DFT results

According to r²SCAN+rVV10, Ni3N (10-11)/Se (10-10) has a minimum distance across the interface d_min of 2.24 angstrom and an interface dipole (ID) of -0.69 eV.

According to r²SCAN+rVV10, Ir (111) on polar orthorhombic hafnia-type HfO2 (110) has an interfacial distance of 2.09 angstrom.